Task: estimate the r2SCAN meta-GGA result for alpha-NaAsF6.
Answer: density 3.20 g/cm3 and signed distance to the hull of all other phases (positive above) -187 meV atom⁻¹

Q: What does r2SCAN+rVV10 give for Ba2CdO2F2 (space group I4/mmm)?
A: The density is 5.93 g/cm3, the signed distance to the hull of all other phases (positive above) is 84 meV atom⁻¹ and the crystal binding energy relative to isolated atoms is 4.83 eV atom⁻¹.

Task: estimate the rev-vdW-DF2 result for PbSn3Se2S2 (space group Pm).
Answer: density 6.18 g/cm3 and signed distance to the hull of all other phases (positive above) 21 meV atom⁻¹

Task: estimate the r2SCAN meta-GGA result for NaSbSe2 (space group Pm).
Answer: density 4.60 g/cm3, signed distance to the hull of all other phases (positive above) 19 meV atom⁻¹ and crystal binding energy relative to isolated atoms 2.91 eV atom⁻¹
In experiments on NaSbSe2 (β, NaCl type, high-temperature modification, Fm-3m), the density is 4.73 g/cm³ (X-ray density).

Q: What does r2SCAN+rVV10 give for MgBe2Cl6 (magnesium beryllium chloride) (space group P-1)?
A: The density is 2.31 g/cm3, the signed distance to the hull of all other phases (positive above) is 59 meV atom⁻¹ and the crystal binding energy relative to isolated atoms is 3.76 eV atom⁻¹.

Task: estimate the rev-vdW-DF2 result for WOSCl6 (space group P1).
Answer: density 3.35 g/cm3

Q: What does r2SCAN+rVV10 give for In2SeS (space group R3m)?
A: The density is 5.07 g/cm3, the signed distance to the hull of all other phases (positive above) is 13 meV atom⁻¹ and the crystal binding energy relative to isolated atoms is 3.44 eV atom⁻¹.

Q: What does r2SCAN+rVV10 give for BaSnI (barium tin iodide) (space group R-3m)?
A: The density is 5.01 g/cm3, the signed distance to the hull of all other phases (positive above) is 81 meV atom⁻¹ and the electronic density of states at the Fermi level N(EF) is 0.03 per eV per atom.

Q: What does r2SCAN meta-GGA give for CaSc2S4 (space group Pnma)?
A: The density is 2.93 g/cm3, the signed distance to the hull of all other phases (positive above) is -1 meV atom⁻¹ and the crystal binding energy relative to isolated atoms is 5.41 eV atom⁻¹.

Task: estimate the r2SCAN+rVV10 result for intermetallic Ra2Pd2Ag (space group Immm).
Answer: density 9.24 g/cm3, signed distance to the hull of all other phases (positive above) 21 meV atom⁻¹, crystal binding energy relative to isolated atoms 3.47 eV atom⁻¹ and electronic density of states at the Fermi level N(EF) 0.38 per eV per atom

Task: estimate the r2SCAN+rVV10 result for intermetallic SmAuBi2 (space group P4/nmm).
Answer: density 12.10 g/cm3, signed distance to the hull of all other phases (positive above) 55 meV atom⁻¹ and electronic density of states at the Fermi level N(EF) 0.35 per eV per atom

Q: What does r2SCAN meta-GGA give for K3V3O6(AsO4)2 (space group P31m)?
A: The density is 3.25 g/cm3, the signed distance to the hull of all other phases (positive above) is -17 meV atom⁻¹ and the crystal binding energy relative to isolated atoms is 4.98 eV atom⁻¹.

Task: estimate the r2SCAN meta-GGA result for TiBeB (titanium beryllium boride) (space group P-6m2).
Answer: density 3.86 g/cm3, crystal binding energy relative to isolated atoms 5.47 eV atom⁻¹ and electronic density of states at the Fermi level N(EF) 0.345 per eV per atom

Q: What does r2SCAN+D4 give for NOF (space group P2_12_12_1)?
A: The density is 1.93 g/cm3 and the signed distance to the hull of all other phases (positive above) is -22 meV atom⁻¹.
Experimentally, NOF (solid) has a density of 1.719 g/cm³.

Task: estimate the rev-vdW-DF2 result for NH4GeI3 (space group R3m).
Answer: density 3.74 g/cm3 and signed distance to the hull of all other phases (positive above) 46 meV atom⁻¹

Q: What does r2SCAN+rVV10 give for Hg5Cl4 (mercury chloride) (space group C2/m)?
A: The density is 7.94 g/cm3, the signed distance to the hull of all other phases (positive above) is 13 meV atom⁻¹ and the crystal binding energy relative to isolated atoms is 1.64 eV atom⁻¹.

Task: estimate the r2SCAN meta-GGA result for PdB (palladium boride) (space group P2_13).
Answer: density 8.47 g/cm3, signed distance to the hull of all other phases (positive above) 452 meV atom⁻¹, crystal binding energy relative to isolated atoms 4.90 eV atom⁻¹ and electronic density of states at the Fermi level N(EF) 0.15 per eV per atom

Q: What does optB86b-vdW give for GeTe (space group Pmn2_1)?
A: The density is 6.10 g/cm3 and the signed distance to the hull of all other phases (positive above) is 10 meV atom⁻¹.
Experimentally, GeTe (R3m) has a density of 6.2 g/cm³ (approximate).

Q: What does r2SCAN meta-GGA give for K3Pd7B2 (potassium palladium boride) (space group R-3m)?
A: The density is 6.93 g/cm3, the signed distance to the hull of all other phases (positive above) is -24 meV atom⁻¹, the crystal binding energy relative to isolated atoms is 3.86 eV atom⁻¹ and the electronic density of states at the Fermi level N(EF) is 0.23 per eV per atom.

Task: estimate the r2SCAN+rVV10 result for intermetallic SrAu2 (space group Imma).
Answer: density 11.06 g/cm3, signed distance to the hull of all other phases (positive above) -59 meV atom⁻¹, crystal binding energy relative to isolated atoms 3.95 eV atom⁻¹ and electronic density of states at the Fermi level N(EF) 0.28 per eV per atom

Task: estimate the r2SCAN meta-GGA result for Ir3Zn2Ge (space group P-62m).
Answer: density 15.30 g/cm3, signed distance to the hull of all other phases (positive above) 97 meV atom⁻¹, crystal binding energy relative to isolated atoms 4.86 eV atom⁻¹ and electronic density of states at the Fermi level N(EF) 0.51 per eV per atom

Q: What does r2SCAN+rVV10 give for YIn(BO3)2 (space group R-3)?
A: The density is 4.81 g/cm3, the signed distance to the hull of all other phases (positive above) is 20 meV atom⁻¹ and the crystal binding energy relative to isolated atoms is 6.53 eV atom⁻¹.

Q: What does r2SCAN+rVV10 give for LaAgCdAs2 (lanthanum silver cadmium arsenide) (space group P3m1)?
A: The density is 7.06 g/cm3, the signed distance to the hull of all other phases (positive above) is -12 meV atom⁻¹ and the crystal binding energy relative to isolated atoms is 3.80 eV atom⁻¹.

Q: What does r2SCAN meta-GGA give for NeRh4P12 (space group Im-3)?
A: The density is 5.13 g/cm3, the signed distance to the hull of all other phases (positive above) is 13 meV atom⁻¹, the crystal binding energy relative to isolated atoms is 4.29 eV atom⁻¹ and the electronic density of states at the Fermi level N(EF) is 0.05 per eV per atom.